Computed values

| Formula | Symmetry | System | Functional | Remark | Formation energy [eV/atom] |
|---|---|---|---|---|---|
| CSe$_{2}$ | P-3m1, No. 164 | - | rev-vdW-DF2 | - | 1.32 |
| Ag$_{2}$LuO$_{4}$ | I4$_{1}$/a, No. 88 | - | MACE-MPA-0 (machine-learned potential) | - | -1.50 |
| CsKPH5 | Cm | - | GGA-PBEsol | - | -0.10 |
| Ga$_{3}$N$_{6}$Sc$_{2}$Y | Cm, No. 8 | - | r²SCAN | doubtful: it includes the strain energy of another functional's geometry | -1.07 |
| In$_{3}$LaMgPt | Pmma, No. 51 | - | r²SCAN | - | -0.72 |
| ordered Mg$_{0.25}$Cd$_{0.25}$Zn$_{0.5}$Te | I-4m2, No. 119 | - | GGA-PBEsol | - | -0.32 |
| Ga$_{5}$InP$_{4}$Sb$_{2}$ | Pmm2, No. 25 | - | r²SCAN | - | -0.35 |
| GeSc$_{2}$Te | P3m1, No. 156 | P3m1 order with 38% unlike pairs | DFT-LDA | doubtful: it includes the strain energy of another functional's geometry | -0.99 |
| Al$_{6}$CuNi$_{2}$Pt$_{3}$ | Cmmm, No. 65 | - | LAK | doubtful: it includes the strain energy of another functional's geometry | -0.74 |
| C18H19Br2FeN6O3S2 | Cc | - | HSE | doubtful: it includes the strain energy of another functional's geometry | -0.16 |
| Bi$_{2}$In$_{2}$Sb$_{2}$Te$_{9}$ | C2/m, No. 12 | - | SCAN+rVV10 | - | -0.18 |
| CSiY$_{3}$ | Pm-3m, No. 221 | - | GGA-PBEsol | - | -0.54 |
| ordered BaMg$_{0.5}$Hg$_{0.5}$As$_{2}$ | I-4m2, No. 119 | - | r²SCAN | - | -0.82 |
| Ge$_{2}$Pd$_{2}$U | I4/mmm, No. 139 | - | r²SCAN | - | -0.60 |
| Cd$_{3}$S$_{2}$Se | R3m, No. 160 | - | rev-vdW-DF2 | doubtful: it includes the strain energy of another functional's geometry | -0.68 |
| CdPb$_{4}$Se$_{5}$ | I4/mmm, No. 139 | - | r²SCAN | - | -0.66 |